formula, symmetry, case, theory, remark, result, expt.
GaAl3Sb2As2, "Pmm2, no. 25", -, HSE06, -, cell volume per atom 26.0 A^3/atom, -
NbW3Mo6, "Amm2, no. 38", -, r2SCAN, -, heat of formation -0.05 eV/atom, -
InAl5P4As2, P3m1, -, r2SCAN, -, hole effective mass (harmonic mean over directions) 0.322 m0, -
YScAu2Ge2, P3m1, -, HSE06, doubtful: it includes the strain energy of another functional's geometry, heat of formation -0.86 eV/atom, -
Ag2CdGeS3Se, "Cm, no. 8", -, LDA, -, heat of formation -0.35 eV/atom, -
Au2InAl3, P-4m2, -, optB88-vdW, -, heat of formation -0.37 eV/atom, -
HfTaZn2, P4/mmm, -, OFR2, -, DOS within ~0.2 eV of EF 0.595 states/eV per atom; mean Fermi speed 4.419 10⁵ m/s, -
Cu2InGaSe2O2, "Fmm2, no. 42", -, PBEsol, without LO-TO splitting, highest Γ-point phonon frequency 500 cm⁻¹, -
Ca2TaNO3, "Cmcm, no. 63", -, LDA, -, electron band mass 0.27 m0, -
cubic Ca2Sn, Fm-3m, -, PET-OMAD-S (machine-learned potential), -, cell volume per atom 34.7 A^3/atom, -
ScZr3N4, "Pm-3m, no. 221", -, AM05, -, DOS within ~0.2 eV of EF 0.287 states/eV per atom, -
BaWSe4, "I41/amd, no. 141", +2% biaxial (001) strain at constant perpendicular cell length, r2SCAN, -, calculated lowest direct band-gap energy E_dir 1.362 eV, -
MgHf3N4, "Pm-3m, no. 221", under +3.6% shear between [001] and [110], GAM, -, DOS within ~0.2 eV of EF 0.156 states/eV per atom; E_strain 7.178 meV atom⁻¹; tangential stress 5.621 GPa, -
YZnGa5, "P4/mmm, no. 123", -, r2SCAN+SOC, -, cell volume per atom 18.9 A^3/atom, -
Mg2Pd2Al, "Immm, no. 71", +1.5% axial strain along [001] at fixed cross-section, HSE06, without LO-TO splitting, highest Γ-point phonon frequency 369 cm⁻¹, -
BaAgBiSe3, P21/m, -, r2SCANh, -, calculated lowest direct band-gap energy E_dir 1.687 eV, -
Sn8PbGe, P4/m, -, WC, -, cell volume per atom 26.9 A^3/atom, -
Zr6Ta3IrRh2, Cmmm, -, LDA (VWN), -, DOS within ~0.4 eV of EF 0.914 states/eV per atom, -
L21 TaCo2Al, -, -, MACE-MPA-0 (machine-learned potential), -, lowest zone-center optical phonon frequency (negative if imaginary) 180.4 cm⁻¹, -
TaTi3S4Se4, "P3m1, no. 156", -, rVV10, -, DOS within ~0.4 eV of EF 0.603 states/eV per atom; VRH shear modulus G 15.92 GPa; isotropic Young's modulus in the Voigt–Reuss–Hill (VRH) scheme 42.82 GPa; c11 137.3 GPa; c12 48.27 GPa; c13 16.67 GPa, -
AlB2-type CrB2, P6/mmm, "+2.25% biaxial strain in the (11-20) plane, other dimensions held", HSE06, -, magnetization M 0.79 μB per atom, -
SrWS4, "I41/a, no. 88", with the lattice vectors of CaWS4, HSE06, -, calculated energy gap 1.91 eV, -
InGaAs2, "Cm, no. 8", +0.75% isotropic strain within the (001) plane, HSE06, -, calculated lowest direct band-gap energy E_dir 0.624 eV, "unstrained Ga0.5In0.5As (alloy, F-43m): band gap = 0.75 eV"
Ti3PdAg2, P4/mmm, -, r2SCAN+D3(BJ)-ATM, -, DOS within ~0.2 eV of EF 0.842 states/eV per atom; spin polarization near EF 12.12 %; highest spin moment of any atom 0.886 μB, -